We ran r2SCAN with spin–orbit coupling on WNi2Se4 [I-42m] and found that its magnetocrystalline anisotropy coefficient is 0.26 MJ/m³ and its magnetic anisotropy ΔE is 0.13 meV per magnetic atom.